First-principles data

- surface reaction CH3CH2I* → CH3CHI* + H* over Mo(110) in the presence of 2.3 adsorbed acac groups per nm², 1.75 nm² cell, acac: acetylacetonate: RPBE//rev-vdW-DF2 (remark: not checked against measurements; an adsorbed state may be short-lived; the layer has a lower arrangement that the search missed) reaction energy for separately adsorbed reactants and products 0.64 eV